DFT results

LiLaAg2 (P4/mmm) (-0.8% uniaxial strain along [110]) was studied in DFT-PBE, where its average DOS within approximately ±0.2 eV of the Fermi level equals 0.691 states/eV per atom, its ⟨vF⟩ equals 5.018 10⁵ m/s, its energy relative to the unstrained structure equals 0.132 meV atom⁻¹ and its stress along the uniaxial loading direction (positive for tension) equals -0.173 GPa.
Within DFT-PBE, rutile IrO2 is found to have an average DOS within approximately ±0.2 eV of the Fermi level of 0.512 states/eV per atom.